Simulation summary

Task: estimate the transition-state theory on ωB97M-V//r²SCAN+rVV10 result for methoxo(methyl)bis(methylcyclopentadienyl)hafnium adsorbed on alpha-cristobalite SiO2(101) with 4.9 surface Si-H sites/nm² (1.63 nm² surface unit cell, gas-phase pressure of 10 Pa) (remark: not checked against measurements).
Answer: log10 of the equilibrium site occupancy (fraction of sites) by the intact molecule at 250 °C, neglecting reactions -8.2

Q: What does transition-state theory on optB88-vdW//r²SCAN+rVV10 give for the reaction [C6H6N]* + Mo(MeCp)(CO)2(NO) → [C6H6N]Mo(MeCp)(CO)(NO)* + CO (Mo(MeCp)(CO)2(NO) = dicarbonyl(methylcyclopentadienyl)(nitrosyl)molybdenum) at a full inhibitor layer of aniline (bound by aniline → C6H6N* + ½ H2; 4.5 per nm²), less one molecule per cell, on clean (100) surface of TiN (1.78 nm² surface unit cell, gas-phase pressure of 10 Pa) (remark: not checked against measurements; from a constrained structure, not a true saddle; its electronic state is in doubt; with estimated vibrations)?
A: The log10(net TOF / s⁻¹) at 150 °C, without competing reactions is -12.2, the log10(net TOF / s⁻¹) at 250 °C, without competing reactions is -10.5 and the log10(net TOF / s⁻¹) at 350 °C, without competing reactions is -9.4.

Q: What does transition-state theory on rev-vdW-DF2//r²SCAN+rVV10 give for the reaction WF6 → WF5* + F* at a full inhibitor layer of bis(dimethylamino)dimethylsilane (bound by SiMe2(NMe2)2 → SiC4H12N* + C2H6N*; 1.3 per nm²), less one molecule per cell, on W (110), bare (1.48 nm² surface unit cell, gas-phase pressure of 10 Pa) (remark: not checked against measurements; with estimated vibrations)?
A: The log10(k/s⁻¹) from the adsorbed state at 400 °C is 9.7.

Task: estimate the transition-state theory on rev-vdW-DF2//r²SCAN+rVV10 result for the reaction [C5H9O2]* + HfCl4 → Cl* + [C5H9O2]HfCl3* at a full inhibitor layer of pivalic acid (bound by tBuCOOH → C5H9O2* + ½ H2; 3.4 per nm²) on Cu (111), bare (1.48 nm² surface unit cell, gas-phase pressure of 10 Pa) (remark: not checked against measurements; a chelated product may be lower; a product has no bond to the surface, and might desorb; from a constrained structure, not a true saddle; the top may be a constrained point on the way into the layer; with estimated vibrations).
Answer: lg(k_rev/s⁻¹), T = 250 °C 0.8